Calculated properties

With harmonic transition-state theory on RPBE//rev-vdW-DF2, we obtain for the elementary step CH₃CH(CH)NC(CH₃)NCH(CH₃)CH₃* + * → CH₃CH(CH)NC(CH₃)NCH(CH₂)CH₃* + H* on Co(0001) a base-10 logarithm of the forward reaction rate constant in s⁻¹ at 200 °C of 4.2, a base-10 logarithm of the forward reaction rate constant in s⁻¹ at 300 °C of 5.7, a base-10 logarithm of the forward reaction rate constant in s⁻¹ at 400 °C of 6.8 and a log₁₀(k_−1/s⁻¹), reverse step, per site with θ = 1 for each reacting adsorbate, T = 300 °C of 8.5.